Relaxed structures from a DFT study of CH on Se's site in free-standing monolayer PdSe2 (pentagonal)

They can include metastable forms and reference structures, such as a clean host or a free molecule. Learned potentials proposed many of the starting structures, and made any amorphous part.

A slab (CHPd24Se47, charge +2, net moment 1 μB), relaxed in r2SCAN+rVV10:
73
Lattice="16.9274 11.692 0 -16.9274 11.692 0 0 0 18" pbc="T T F"
Se -14.137 10.185 8.049
Se 10.045 7.235 8.114
Se -8.472 10.149 8.126
Se 14.04 10.143 8.124
Se 8.41 10.162 8.098
Se 10.032 13.109 8.098
Se -8.49 15.998 8.123
Se 8.454 16.013 8.141
Se 4.398 18.923 8.113
Se -6.845 7.231 8.192
Se 4.378 7.237 8.227
Se -12.549 13.092 8.168
Se -6.861 13.081 8.17
Se 4.38 13.088 8.208
Se -2.819 16.029 8.246
Se 2.768 16.033 8.242
Se 2.77 4.322 8.282
Se -2.816 10.159 8.285
Se 2.767 10.163 8.284
Se -1.212 13.1 8.293
Se -1.217 18.987 8.28
Se -2.746 4.265 8.402
Se -1.203 7.214 8.35
Se -1.151 1.267 8.77
Pd -11.92 9.471 8.831
Pd 5.005 3.615 8.943
Pd -9.086 6.549 8.897
Pd 7.835 6.542 8.883
Pd 10.631 9.469 8.857
Pd 13.451 12.339 8.94
Pd -14.751 12.399 8.911
Pd -9.095 12.385 8.876
Pd 7.826 12.4 8.879
Pd -6.275 15.317 8.914
Pd 5.009 15.328 8.923
Pd 10.66 15.309 8.931
Pd -0.626 21.306 8.912
Pd -6.269 9.46 8.952
Pd 5.008 9.469 8.961
Pd -3.444 12.396 9.009
Pd 2.184 12.404 9.031
Pd -0.617 15.346 9.043
Pd -3.453 18.258 8.969
Pd 2.189 18.289 8.954
Pd -3.432 6.515 9.062
Pd 2.195 6.543 9.075
Pd -0.616 9.465 9.093
Pd -0.537 3.572 9.243
C -0.138 23.208 9.235
Se -9.714 8.782 9.635
Se -11.31 11.678 9.632
Se 11.203 11.697 9.615
Se 5.616 17.562 9.645
Se 1.605 20.579 9.646
Se -5.683 5.836 9.735
Se 5.643 5.841 9.687
Se 7.249 8.779 9.657
Se -5.68 11.697 9.703
Se 5.631 11.701 9.686
Se -9.686 14.612 9.652
Se -4.071 14.637 9.719
Se 7.237 14.631 9.66
Se -5.69 17.557 9.659
Se -4.094 20.485 9.669
Se -4.09 2.867 9.785
Se -4.068 8.761 9.757
Se 1.609 8.781 9.838
Se -0.025 11.715 9.834
Se 1.603 14.643 9.787
Se -0.002 17.597 9.785
Se 1.717 2.909 9.884
Se 0 5.849 9.903
H -16.229 11.786 9.951

A slab (CHPd24Se47, charge +2, net moment 1 μB), relaxed in r2SCAN+rVV10:
73
Lattice="16.9274 11.692 0 -16.9274 11.692 0 0 0 18" pbc="T T F"
Se -14.129 10.185 8.044
Se 8.421 10.16 8.044
Se 10.056 7.23 8.068
Se -8.464 10.148 8.099
Se 14.057 10.144 8.105
Se -6.852 13.077 8.137
Se 10.046 13.109 8.052
Se -8.481 15.993 8.087
Se 8.465 16.014 8.099
Se 4.406 18.924 8.094
Se -6.835 7.23 8.159
Se 4.385 7.233 8.196
Se -12.541 13.09 8.16
Se 4.387 13.088 8.167
Se -2.806 16.029 8.215
Se 2.776 16.035 8.216
Se 2.777 4.317 8.272
Se -1.191 7.211 8.332
Se -2.804 10.156 8.256
Se 2.774 10.161 8.251
Se -1.201 13.099 8.263
Se -1.204 18.988 8.265
Se -2.732 4.262 8.386
Se -1.141 1.266 8.777
Pd 7.846 6.54 8.84
Pd -11.91 9.47 8.818
Pd 10.64 9.466 8.811
Pd 7.838 12.397 8.828
Pd 5.016 3.614 8.926
Pd -9.075 6.547 8.865
Pd -6.259 9.459 8.921
Pd 5.018 9.467 8.919
Pd 13.461 12.337 8.922
Pd -14.742 12.399 8.909
Pd -9.085 12.384 8.851
Pd -6.265 15.315 8.876
Pd 5.019 15.326 8.887
Pd 10.67 15.308 8.894
Pd -3.443 18.257 8.938
Pd 2.199 18.288 8.94
Pd -0.614 21.304 8.904
Pd -3.423 6.513 9.038
Pd -3.433 12.395 8.977
Pd 2.195 12.403 8.999
Pd -0.606 15.344 9.017
Pd 2.205 6.541 9.057
Pd -0.605 9.464 9.068
Pd -0.527 3.572 9.239
C -0.126 23.206 9.238
Se -9.701 8.778 9.611
Se 7.262 8.779 9.607
Se -11.296 11.676 9.619
Se 5.645 11.7 9.639
Se 11.207 11.694 9.573
Se -9.672 14.613 9.624
Se 7.249 14.627 9.614
Se -5.683 17.556 9.618
Se 5.63 17.556 9.616
Se -4.09 20.483 9.637
Se 1.617 20.575 9.641
Se -5.675 5.834 9.703
Se 5.657 5.843 9.656
Se -4.059 8.76 9.728
Se -5.669 11.695 9.671
Se -4.062 14.635 9.684
Se -4.086 2.866 9.762
Se 1.621 8.783 9.812
Se -0.013 11.715 9.805
Se 1.615 14.641 9.759
Se 0.008 17.593 9.767
Se 1.729 2.909 9.881
Se 0.01 5.852 9.89
H -16.218 11.781 9.956

A slab (CHPd24Se47, charge +1), relaxed in r2SCAN+rVV10:
73
Lattice="16.9274 11.692 0 -16.9274 11.692 0 0 0 18" pbc="T T F"
Se 10.056 7.227 8.107
Se 14.05 10.138 8.112
Se -14.123 10.183 8.057
Se -8.458 10.156 8.133
Se 8.421 10.158 8.097
Se 10.038 13.105 8.088
Se -8.475 16 8.119
Se 4.415 18.922 8.121
Se -6.842 7.225 8.172
Se 4.388 7.243 8.209
Se -2.802 10.151 8.25
Se 2.784 10.168 8.247
Se -12.531 13.087 8.177
Se -6.852 13.071 8.153
Se 4.391 13.096 8.19
Se -2.811 16.02 8.215
Se 2.784 16.036 8.232
Se 8.463 16.013 8.15
Se 2.786 4.32 8.268
Se -1.199 7.212 8.323
Se -1.209 13.099 8.265
Se -1.208 18.986 8.27
Se -2.732 4.257 8.382
Se -1.144 1.265 8.762
Pd -11.909 9.47 8.847
Pd 5.019 3.616 8.938
Pd -9.075 6.547 8.903
Pd 7.846 6.54 8.88
Pd -6.255 9.457 8.934
Pd 5.019 9.473 8.948
Pd 10.642 9.464 8.852
Pd 13.461 12.335 8.928
Pd -14.737 12.399 8.911
Pd -9.082 12.388 8.888
Pd 7.835 12.394 8.872
Pd -6.262 15.31 8.9
Pd 5.017 15.33 8.933
Pd 10.671 15.307 8.923
Pd -0.616 21.302 8.902
Pd -3.424 6.51 9.034
Pd 2.205 6.544 9.049
Pd -3.435 12.39 8.98
Pd 2.196 12.406 9.007
Pd -0.609 15.341 9.016
Pd -3.442 18.252 8.951
Pd 2.203 18.288 8.956
Pd -0.603 9.462 9.056
Pd -0.526 3.57 9.228
C -0.128 23.206 9.228
Se -9.701 8.779 9.636
Se 7.252 8.776 9.65
Se -11.293 11.678 9.648
Se 11.214 11.693 9.606
Se -9.674 14.617 9.649
Se 1.609 20.577 9.649
Se -5.672 5.837 9.725
Se 5.651 5.845 9.677
Se -4.055 8.755 9.731
Se -5.663 11.692 9.7
Se 5.638 11.706 9.682
Se -4.059 14.627 9.703
Se 7.24 14.621 9.658
Se -5.671 17.547 9.651
Se 5.632 17.563 9.664
Se -4.084 20.477 9.661
Se -4.08 2.864 9.771
Se 1.622 8.788 9.813
Se -0.01 11.708 9.794
Se 1.605 14.644 9.776
Se 0.011 17.586 9.765
Se 1.728 2.912 9.875
Se 0.012 5.85 9.873
H -16.217 11.785 9.943

A slab (CHPd24Se47, charge +1), relaxed in r2SCAN+rVV10:
73
Lattice="16.9274 11.692 0 -16.9274 11.692 0 0 0 18" pbc="T T F"
Se 10.045 7.23 8.092
Se 14.042 10.143 8.1
Se -14.13 10.185 8.06
Se -8.466 10.156 8.144
Se 8.41 10.163 8.089
Se 10.027 13.111 8.09
Se -8.485 16.001 8.109
Se 4.406 18.924 8.131
Se -6.85 7.227 8.192
Se 4.373 7.245 8.211
Se -12.542 13.089 8.178
Se -6.86 13.07 8.156
Se 4.379 13.099 8.198
Se -2.819 16.02 8.215
Se 2.774 16.038 8.241
Se 8.453 16.017 8.163
Se 2.772 4.322 8.274
Se -1.21 7.215 8.347
Se -2.812 10.152 8.274
Se 2.77 10.17 8.261
Se -1.218 13.098 8.282
Se -1.216 18.988 8.267
Se -2.744 4.263 8.395
Se -1.154 1.269 8.759
Pd 10.631 9.466 8.84
Pd 5.007 3.618 8.937
Pd 7.836 6.542 8.868
Pd -9.085 6.55 8.917
Pd -11.919 9.472 8.855
Pd 5.007 9.474 8.949
Pd 13.452 12.337 8.925
Pd -14.747 12.398 8.917
Pd -9.091 12.39 8.889
Pd 7.824 12.397 8.871
Pd -6.273 15.313 8.894
Pd 5.007 15.331 8.942
Pd 10.661 15.31 8.933
Pd -3.451 18.255 8.942
Pd -0.626 21.306 8.893
Pd -6.264 9.46 8.952
Pd -3.445 12.393 8.995
Pd 2.186 12.408 9.022
Pd -0.619 15.344 9.025
Pd 2.192 18.291 8.961
Pd -3.435 6.513 9.057
Pd 2.194 6.545 9.061
Pd -0.613 9.464 9.08
Pd -0.537 3.572 9.238
C -0.138 23.208 9.22
Se -9.712 8.783 9.649
Se 7.244 8.777 9.641
Se 11.204 11.693 9.6
Se -9.683 14.622 9.643
Se -5.682 17.552 9.639
Se -4.094 20.48 9.648
Se -5.683 5.837 9.745
Se 5.643 5.847 9.672
Se -11.302 11.682 9.651
Se -5.675 11.698 9.713
Se 5.629 11.707 9.685
Se -4.072 14.634 9.706
Se 7.23 14.621 9.665
Se 5.622 17.564 9.675
Se 1.596 20.581 9.65
Se -4.089 2.862 9.778
Se -4.067 8.758 9.756
Se 1.614 8.789 9.831
Se -0.019 11.711 9.814
Se 1.595 14.648 9.788
Se -0.002 17.59 9.766
Se 1.717 2.911 9.881
Se 0.003 5.85 9.891
H -16.232 11.786 9.94

A slab (CHPd24Se47, charge +1, net moment 2 μB), relaxed in r2SCAN+rVV10:
73
Lattice="16.9274 11.692 0 -16.9274 11.692 0 0 0 18" pbc="T T F"
Se -14.136 10.121 7.844
Se -6.857 7.237 8.02
Se 10.059 7.252 8.041
Se -8.472 10.163 7.976
Se 14.129 10.226 8.006
Se -12.59 13.096 8.039
Se -6.867 13.095 8.031
Se 10.063 13.092 8.048
Se -8.481 16.012 8.028
Se 8.454 16.001 8.03
Se 4.41 18.905 7.978
Se -1.074 1.273 8.136
Se -2.81 4.285 8.098
Se -1.199 7.221 8.119
Se 4.381 7.227 8.127
Se -2.811 10.169 8.074
Se 8.445 10.158 8.066
Se -1.199 13.106 8.117
Se 4.399 13.078 8.101
Se -2.807 16.037 8.071
Se 2.787 16.015 8.104
Se -1.196 19.025 8.131
Se 2.753 4.286 8.153
Se 2.788 10.154 8.153
Pd -14.907 12.313 8.594
Pd -11.912 9.464 8.659
Pd -9.099 12.39 8.743
Pd -0.525 21.374 8.685
Pd 4.996 3.603 8.816
Pd -9.081 6.549 8.762
Pd -3.432 6.532 8.816
Pd 7.843 6.542 8.807
Pd -6.261 9.469 8.768
Pd 10.68 9.48 8.792
Pd -3.432 12.403 8.82
Pd 7.847 12.392 8.816
Pd 13.539 12.392 8.843
Pd -6.261 15.325 8.786
Pd 5.02 15.317 8.822
Pd 10.67 15.312 8.81
Pd -3.419 18.273 8.8
Pd 2.2 18.275 8.813
Pd -0.614 3.556 8.902
Pd 2.179 6.516 8.924
Pd -0.617 9.462 8.883
Pd 5.017 9.459 8.867
Pd 2.193 12.393 8.896
Pd -0.611 15.348 8.879
C 0.011 23.346 9.076
Se -5.661 5.854 9.55
Se -9.705 8.787 9.485
Se -11.333 11.672 9.455
Se -5.659 11.696 9.536
Se 11.291 11.702 9.535
Se -9.696 14.607 9.526
Se -5.642 17.557 9.536
Se 5.629 17.559 9.524
Se -4.009 20.508 9.519
Se 1.646 20.564 9.478
Se 1.558 2.79 9.596
Se -4.04 2.927 9.599
Se 5.636 5.824 9.584
Se -4.053 8.771 9.553
Se 7.247 8.766 9.589
Se 5.638 11.694 9.597
Se -4.048 14.637 9.555
Se 1.599 14.636 9.64
Se 7.246 14.629 9.565
Se 0.001 17.603 9.612
Se -0.039 5.811 9.657
Se 1.585 8.758 9.669
Se -0.026 11.702 9.654
H -0.021 0.152 10.156

A slab (CHPd24Se47, net moment 1 μB), relaxed in r2SCAN+rVV10:
73
Lattice="16.9274 11.692 0 -16.9274 11.692 0 0 0 18" pbc="T T F"
Se -14.135 10.125 7.839
Se -6.857 7.232 8.021
Se 10.052 7.249 8.036
Se -8.471 10.162 7.989
Se 14.134 10.22 7.993
Se -12.592 13.1 8.044
Se -6.869 13.091 8.031
Se 10.058 13.087 8.041
Se -8.482 16.014 8.041
Se 8.457 16.004 8.035
Se 4.404 18.914 7.975
Se -2.806 4.276 8.093
Se -1.199 7.22 8.131
Se 4.379 7.227 8.146
Se -2.81 10.164 8.08
Se 8.446 10.163 8.073
Se -1.203 13.105 8.125
Se 4.397 13.081 8.112
Se -2.803 16.034 8.072
Se 2.791 16.018 8.103
Se -1.199 19.023 8.139
Se -1.073 1.273 8.152
Se 2.751 4.286 8.174
Se 2.789 10.154 8.166
Pd -14.906 12.313 8.608
Pd -11.915 9.47 8.668
Pd -9.1 12.389 8.749
Pd -0.529 21.366 8.692
Pd 4.992 3.604 8.836
Pd -9.082 6.549 8.765
Pd -3.431 6.526 8.819
Pd 7.841 6.542 8.817
Pd -6.262 9.466 8.776
Pd 10.68 9.479 8.786
Pd -3.434 12.399 8.823
Pd 7.847 12.394 8.824
Pd 13.535 12.389 8.83
Pd -6.262 15.324 8.789
Pd 5.019 15.321 8.827
Pd 10.671 15.308 8.808
Pd -3.421 18.272 8.801
Pd 2.199 18.279 8.816
Pd -0.613 3.555 8.915
Pd 2.178 6.517 8.945
Pd -0.617 9.461 8.893
Pd 5.016 9.461 8.883
Pd 2.193 12.396 8.907
Pd -0.609 15.347 8.88
C 0.007 23.336 9.082
Se -9.713 8.783 9.489
Se -11.331 11.677 9.467
Se -5.66 11.695 9.545
Se 11.292 11.7 9.537
Se -9.701 14.602 9.533
Se -5.643 17.558 9.539
Se 5.627 17.567 9.527
Se -4.01 20.508 9.513
Se 1.646 20.575 9.492
Se 1.553 2.79 9.623
Se -4.042 2.92 9.603
Se -5.656 5.847 9.555
Se 5.639 5.826 9.606
Se -4.056 8.763 9.559
Se 7.246 8.767 9.595
Se 5.64 11.699 9.612
Se -4.051 14.634 9.555
Se 1.6 14.642 9.649
Se 7.243 14.632 9.566
Se 0.006 17.598 9.614
Se -0.039 5.808 9.67
Se 1.582 8.761 9.689
Se -0.025 11.701 9.658
H -0.009 0.149 10.161

A slab (CHPd24Se47, net moment 1 μB), relaxed in r2SCAN+rVV10:
73
Lattice="16.9274 11.692 0 -16.9274 11.692 0 0 0 18" pbc="T T F"
H 16.707 11.806 7.744
Se -14.124 10.111 8.142
Se 4.404 7.236 8.316
Se 10.063 7.247 8.282
Se -8.453 10.149 8.342
Se 8.44 10.176 8.316
Se -12.535 13.082 8.263
Se -6.853 13.078 8.34
Se -8.464 16.005 8.289
Se 4.415 18.916 8.312
Se 2.777 4.286 8.361
Se -6.833 7.216 8.447
Se -2.822 10.141 8.426
Se 2.788 10.167 8.371
Se -1.213 13.106 8.398
Se 4.402 13.098 8.365
Se 10.066 13.116 8.417
Se 2.795 16.035 8.398
Se 8.479 16.011 8.414
Se -2.803 16.054 8.356
Se -1.234 7.174 8.516
Se 14.097 10.302 8.467
Se -1.204 19.056 8.459
C 0.089 0.078 8.796
Se -2.783 4.192 8.776
Pd -14.842 12.327 8.874
Pd 5.023 3.612 9.033
Pd 7.848 6.542 9.043
Pd -11.907 9.472 9
Pd -9.079 6.549 9.142
Pd 2.216 6.519 9.141
Pd 5.014 9.465 9.088
Pd 10.648 9.47 9.086
Pd -9.087 12.389 9.057
Pd -3.429 12.398 9.134
Pd 2.196 12.4 9.144
Pd 7.835 12.397 9.11
Pd -6.252 15.32 9.067
Pd 5.017 15.325 9.13
Pd -0.608 15.352 9.15
Pd -3.421 18.286 9.121
Pd 2.199 18.286 9.131
Pd -0.553 21.38 9.098
Pd -0.614 9.443 9.19
Pd -6.252 9.464 9.159
Pd -3.433 6.494 9.318
Pd 10.654 15.31 9.283
Pd -0.565 3.525 9.522
Pd 13.476 12.365 9.509
Se 5.637 5.837 9.806
Se -9.715 8.79 9.844
Se 7.235 8.764 9.818
Se -11.327 11.695 9.768
Se -9.693 14.617 9.796
Se -4.039 14.645 9.846
Se -5.652 17.558 9.803
Se 1.637 20.58 9.801
Se -1.1 1.129 9.885
Se 1.7 2.801 9.91
Se 1.618 8.759 9.908
Se -5.651 11.709 9.885
Se -0.011 11.693 9.908
Se 5.623 11.69 9.859
Se 11.183 11.672 9.941
Se 1.597 14.637 9.919
Se 7.223 14.618 9.894
Se 0.002 17.597 9.92
Se 5.621 17.56 9.869
Se -4.064 20.494 9.872
Se 0.057 5.822 10.01
Se -5.679 5.856 10.041
Se -4.049 8.77 9.952
Se -4.135 2.905 10.256

A slab (CHPd24Se47, charge +1), relaxed in HSE06:
73
Lattice="17.0428 11.6918 0 -17.0428 11.6918 0 0 0 17" pbc="T T F"
Se -14.199 10.189 7.613
Se 10.113 7.225 7.682
Se 14.123 10.132 7.704
Se -8.503 10.153 7.726
Se 8.484 10.16 7.677
Se -12.601 13.085 7.735
Se -6.906 13.064 7.732
Se 10.093 13.108 7.694
Se -8.519 16.001 7.687
Se 4.439 18.92 7.696
Se 2.833 4.329 7.805
Se -6.898 7.219 7.781
Se 4.415 7.246 7.767
Se -2.819 10.144 7.838
Se 2.813 10.17 7.813
Se -1.233 13.093 7.837
Se 4.411 13.098 7.768
Se -2.83 16.013 7.782
Se 2.812 16.036 7.803
Se 8.532 16.01 7.756
Se -1.24 18.978 7.821
Se -1.23 7.205 7.904
Se -2.751 4.25 7.996
Se -1.193 1.253 8.397
Pd 7.897 6.543 8.428
Pd -11.988 9.472 8.399
Pd 10.702 9.46 8.42
Pd -14.798 12.414 8.44
Pd -9.139 12.39 8.446
Pd 7.881 12.397 8.439
Pd 5.064 3.625 8.471
Pd -9.14 6.549 8.48
Pd -6.297 9.457 8.511
Pd 5.05 9.477 8.495
Pd 13.532 12.33 8.519
Pd -3.46 12.389 8.541
Pd -6.305 15.309 8.452
Pd 5.047 15.333 8.493
Pd 10.74 15.308 8.52
Pd -3.474 18.247 8.5
Pd 2.213 18.293 8.493
Pd -0.654 21.291 8.457
Pd -3.451 6.508 8.622
Pd 2.225 6.549 8.577
Pd -0.609 9.458 8.61
Pd 2.208 12.408 8.554
Pd -0.619 15.34 8.558
Pd -0.523 3.563 8.783
C -0.19 23.192 8.781
Se 5.694 5.853 9.199
Se -9.781 8.785 9.183
Se 7.285 8.778 9.18
Se -11.357 11.684 9.179
Se -5.693 11.698 9.245
Se 5.677 11.711 9.218
Se 11.286 11.692 9.165
Se -9.745 14.628 9.176
Se -4.097 14.631 9.235
Se 7.27 14.623 9.208
Se -5.706 17.547 9.184
Se 5.673 17.569 9.205
Se -4.137 20.466 9.208
Se 1.595 20.586 9.155
Se -4.12 2.863 9.349
Se -5.704 5.843 9.3
Se -4.09 8.76 9.288
Se 1.626 8.789 9.332
Se -0.002 11.709 9.319
Se 1.6 14.65 9.299
Se 0.013 17.591 9.275
Se 1.755 2.931 9.377
Se 0.031 5.847 9.387
H -16.318 11.769 9.387

A slab (CHPd24Se47, net moment 1 μB), relaxed in HSE06:
73
Lattice="17.0428 11.6918 0 -17.0428 11.6918 0 0 0 17" pbc="T T F"
Se -14.224 10.135 7.371
Se -6.914 7.228 7.534
Se 10.111 7.239 7.528
Se -8.521 10.158 7.503
Se 8.51 10.16 7.546
Se 14.22 10.192 7.48
Se -12.686 13.087 7.543
Se -6.93 13.084 7.538
Se 10.114 13.088 7.52
Se -8.532 16.006 7.532
Se 8.526 16.004 7.536
Se 4.419 18.917 7.487
Se -2.799 4.272 7.616
Se 2.792 4.297 7.644
Se -1.221 7.218 7.633
Se 4.404 7.232 7.617
Se -2.825 10.16 7.591
Se 2.818 10.158 7.645
Se -1.23 13.102 7.627
Se 4.416 13.085 7.6
Se -2.818 16.028 7.577
Se 2.817 16.022 7.607
Se -1.222 19.006 7.621
Se -1.072 1.264 7.709
Pd -14.975 12.334 8.118
Pd -12 9.472 8.167
Pd 10.746 9.475 8.245
Pd -9.166 12.389 8.234
Pd -0.567 21.341 8.204
Pd 5.025 3.606 8.301
Pd -9.145 6.549 8.251
Pd -3.453 6.523 8.313
Pd 7.893 6.542 8.278
Pd -6.306 9.464 8.268
Pd 5.051 9.466 8.337
Pd -3.463 12.398 8.31
Pd 7.9 12.394 8.283
Pd 13.62 12.373 8.28
Pd -6.309 15.32 8.269
Pd 5.051 15.324 8.302
Pd 10.746 15.306 8.281
Pd -3.451 18.266 8.284
Pd 2.207 18.28 8.3
Pd -0.595 3.561 8.413
Pd 2.199 6.528 8.398
Pd -0.622 9.463 8.371
Pd 2.207 12.399 8.373
Pd -0.616 15.345 8.359
C -0.043 23.294 8.574
Se -11.4 11.683 8.945
Se -5.685 5.845 9.021
Se 5.684 5.834 9.038
Se -9.791 8.784 8.956
Se -4.095 8.763 9.025
Se 7.286 8.773 9.029
Se -5.694 11.698 9.012
Se 5.688 11.703 9.049
Se 11.376 11.701 8.966
Se -9.78 14.609 8.987
Se -4.092 14.637 9.019
Se 7.281 14.631 9.014
Se -5.679 17.556 8.996
Se 5.672 17.57 8.987
Se -4.062 20.503 8.967
Se 1.625 20.573 8.963
Se 1.594 2.832 9.08
Se -4.082 2.905 9.053
Se -0.016 5.824 9.128
Se 1.591 8.77 9.128
Se -0.013 11.705 9.108
Se 1.599 14.644 9.103
Se 0.005 17.6 9.077
H 0.141 0.148 9.629

A slab (CHPd24Se47, net moment 1 μB), relaxed in HSE06:
73
Lattice="17.0428 11.6918 0 -17.0428 11.6918 0 0 0 17" pbc="T T F"
H 16.833 11.602 7.284
Se -14.22 10.134 7.689
Se 4.423 18.92 7.842
Se 4.425 7.236 7.934
Se 10.118 7.234 7.889
Se -8.501 10.151 7.913
Se 8.502 10.166 7.899
Se -12.626 13.092 7.855
Se -6.912 13.076 7.935
Se 4.414 13.089 7.944
Se -8.519 15.999 7.899
Se 2.815 4.3 7.96
Se -6.891 7.216 8.013
Se -2.834 10.143 8.034
Se 2.813 10.164 7.98
Se 14.171 10.238 8.009
Se -1.237 13.101 8.017
Se 10.114 13.108 7.959
Se -2.826 16.038 7.977
Se 2.815 16.026 7.958
Se 8.544 16.008 7.964
Se -1.237 19.025 8.044
Se -1.25 7.19 8.106
C 0.128 0.115 8.31
Se -2.786 4.214 8.313
Pd -14.944 12.359 8.395
Pd -11.999 9.476 8.523
Pd 5.057 3.619 8.623
Pd 7.898 6.541 8.63
Pd 10.713 9.465 8.649
Pd -9.149 12.385 8.623
Pd -0.586 21.329 8.62
Pd -9.147 6.55 8.665
Pd 2.229 6.53 8.728
Pd -6.301 9.462 8.72
Pd 5.047 9.469 8.669
Pd -3.459 12.395 8.728
Pd 2.208 12.402 8.721
Pd 7.885 12.398 8.653
Pd -6.301 15.316 8.656
Pd 5.045 15.326 8.659
Pd -0.617 15.351 8.736
Pd -3.459 18.273 8.712
Pd 2.209 18.285 8.653
Pd -0.62 9.451 8.78
Pd 10.729 15.306 8.798
Pd -3.459 6.501 8.869
Pd 13.571 12.346 8.974
Pd -0.564 3.544 9.053
Se -1.12 1.147 9.284
Se -9.805 8.789 9.347
Se -11.393 11.691 9.304
Se 1.622 20.578 9.288
Se 5.686 5.845 9.38
Se 7.275 8.772 9.372
Se -5.691 11.707 9.438
Se 5.671 11.702 9.399
Se 11.28 11.682 9.437
Se -9.772 14.612 9.358
Se -4.089 14.64 9.424
Se 7.26 14.627 9.4
Se -5.695 17.556 9.38
Se 5.657 17.571 9.355
Se -4.113 20.488 9.426
Se 1.697 2.822 9.45
Se -4.096 8.769 9.501
Se 1.617 8.77 9.48
Se 0 11.702 9.481
Se 1.604 14.647 9.46
Se 0.019 17.601 9.463
Se -5.71 5.848 9.553
Se 0.055 5.834 9.552
Se -4.156 2.89 9.716

A slab (CHPd24Se47, charge -1), relaxed in r2SCAN+rVV10:
73
Lattice="16.9274 11.692 0 -16.9274 11.692 0 0 0 18" pbc="T T F"
Se -14.139 10.14 7.876
Se -6.861 7.228 8.006
Se -8.47 10.16 7.953
Se 14.134 10.244 8.002
Se -12.581 13.112 7.992
Se -6.868 13.104 7.988
Se -8.483 16.026 8.042
Se 4.386 18.926 7.987
Se -1.103 1.261 8.135
Se -2.813 4.282 8.062
Se -1.188 7.221 8.119
Se 10.051 7.255 8.067
Se -2.804 10.163 8.057
Se 8.445 10.167 8.132
Se -1.197 13.104 8.109
Se 10.059 13.073 8.101
Se -2.794 16.044 8.053
Se 2.795 16.017 8.115
Se 8.454 15.995 8.054
Se -1.209 19.013 8.086
Se 2.749 4.281 8.193
Se 4.385 7.228 8.19
Se 2.793 10.152 8.205
Se 4.4 13.078 8.157
Pd -14.886 12.324 8.632
Pd -11.915 9.478 8.673
Pd -6.261 9.468 8.742
Pd -9.092 12.387 8.71
Pd -0.548 21.36 8.694
Pd 4.997 3.608 8.837
Pd -9.083 6.549 8.759
Pd -3.425 6.53 8.798
Pd 10.681 9.479 8.831
Pd -3.432 12.398 8.789
Pd -6.259 15.327 8.773
Pd 10.672 15.307 8.823
Pd -3.423 18.271 8.795
Pd 2.186 18.277 8.817
Pd -0.621 3.553 8.871
Pd 7.842 6.544 8.851
Pd -0.62 9.461 8.892
Pd 5.016 9.46 8.933
Pd 2.19 12.396 8.933
Pd 7.843 12.397 8.882
Pd 13.536 12.394 8.865
Pd -0.605 15.346 8.865
Pd 5.019 15.323 8.852
Pd 2.178 6.514 8.964
C -16.843 11.651 9.043
Se -11.326 11.697 9.436
Se -5.646 5.85 9.538
Se -9.705 8.79 9.468
Se -4.058 8.767 9.533
Se -5.661 11.699 9.497
Se -9.699 14.59 9.518
Se -4.045 14.632 9.526
Se 5.625 17.577 9.528
Se -3.997 20.507 9.521
Se 1.612 20.564 9.489
Se 1.525 2.777 9.625
Se -4.029 2.937 9.602
Se 5.642 5.817 9.644
Se 7.244 8.761 9.647
Se 11.301 11.696 9.602
Se 7.241 14.641 9.603
Se -5.638 17.551 9.551
Se -0.021 17.602 9.603
Se -0.043 5.796 9.665
Se 1.568 8.753 9.71
Se -0.035 11.702 9.658
Se 5.637 11.698 9.666
Se 1.594 14.646 9.657
H -0.071 0.078 10.124

A slab (CHPd24Se47, charge -1), relaxed in HSE06:
73
Lattice="17.0428 11.6918 0 -17.0428 11.6918 0 0 0 17" pbc="T T F"
Se -14.223 10.128 7.403
Se -2.832 4.282 7.531
Se -6.922 7.231 7.52
Se -8.523 10.156 7.491
Se 14.252 10.243 7.488
Se -12.674 13.099 7.505
Se -6.926 13.097 7.52
Se -8.528 16.014 7.549
Se 8.521 15.998 7.547
Se 4.406 18.927 7.511
Se -1.111 1.248 7.62
Se -1.216 7.221 7.576
Se 4.412 7.221 7.637
Se 10.114 7.246 7.555
Se -2.826 10.164 7.552
Se 2.824 10.151 7.647
Se 8.518 10.163 7.593
Se -1.225 13.102 7.603
Se 4.421 13.08 7.621
Se 10.121 13.074 7.572
Se -2.808 16.04 7.571
Se 2.826 16.017 7.612
Se -1.228 19.006 7.6
Se 2.778 4.265 7.656
Pd -14.993 12.317 8.119
Pd -11.996 9.477 8.185
Pd -6.305 9.467 8.243
Pd -9.157 12.387 8.22
Pd -0.544 21.36 8.185
Pd -0.629 3.552 8.308
Pd 5.028 3.605 8.304
Pd -9.147 6.548 8.253
Pd -3.45 6.53 8.255
Pd 7.896 6.543 8.308
Pd -0.626 9.461 8.33
Pd 10.757 9.479 8.282
Pd -3.458 12.399 8.28
Pd 7.9 12.394 8.324
Pd 13.634 12.395 8.318
Pd -6.302 15.326 8.271
Pd -0.611 15.342 8.346
Pd 5.054 15.321 8.318
Pd 10.745 15.307 8.285
Pd -3.446 18.273 8.282
Pd 2.199 18.272 8.311
Pd 2.195 6.512 8.382
Pd 5.05 9.458 8.356
Pd 2.208 12.392 8.373
C -16.952 11.65 8.519
Se -11.396 11.703 8.922
Se -4.066 2.941 9.033
Se -5.67 5.849 8.989
Se -9.781 8.787 8.958
Se -4.09 8.766 8.989
Se -5.687 11.7 8.981
Se 11.388 11.699 9.025
Se -9.781 14.599 8.986
Se -4.081 14.636 9.004
Se 7.283 14.635 9.038
Se -5.67 17.559 9.011
Se 5.672 17.57 8.995
Se -4.031 20.521 8.962
Se 1.614 20.555 8.971
Se 1.517 2.792 9.054
Se -0.029 5.804 9.065
Se 5.684 5.828 9.067
Se 1.574 8.753 9.101
Se 7.281 8.769 9.061
Se -0.018 11.697 9.084
Se 5.685 11.696 9.074
Se 1.599 14.638 9.097
Se -0.013 17.596 9.069
H -0.058 0.081 9.597
